First-principles data

Crystal	Space group	measured	Theory	Remark	Result
RbCl(110) on CuGaSe₂(110)	-	-	r2SCAN+rVV10	-	work of separation 0.312 J/m²; shortest distance across 2.27 Å; interface dipole -1.46 eV
LaCuOS(001)/TlBr(100) interface	-	-	r2SCAN+rVV10 with HSE06 band edges	-	valence offset (film less substrate) 1.04 eV; conduction offset (film less substrate) 2.04 eV
BaSnS₃	#62	BaSnS3 (monoclinic): density = 4.14 g/cm³ (experimental)	r2SCAN+rVV10	-	density 4.79 g/cm³; energy above competing phases -18 meV/atom; cohesive energy 4.36 eV/atom
CH/Bi₂Se₃ heterobilayer	-	-	HSE06 with r2SCAN's spin-orbit shift	unreliable, as it has next to no gap	calculated lower sheet's gap 0.915 eV; calculated upper sheet's gap 4.32 eV
HgCdO₂(010) on CuPN₂(110)	-	-	r2SCAN+rVV10	-	work of separation 1.24 J/m²; shortest distance across 1.56 Å; interface dipole -1.30 eV
Sr₅Si₃/SiGe(110) stack	-	-	DFT (r2SCAN)	-	interface energy 0.428 J/m²
InGaAs₂(100) [zincblende (110)] on MgTi₂O₅(001)	-	-	r2SCAN+rVV10	-	work of separation 0.516 J/m²; shortest distance across 2.24 Å; interface dipole 1.47 eV
MgO(100)/SiC₂N₄(100) interface	-	-	r2SCAN+rVV10 with HSE06 band edges	-	valence offset (film less substrate) -0.892 eV; conduction offset (film less substrate) 0.238 eV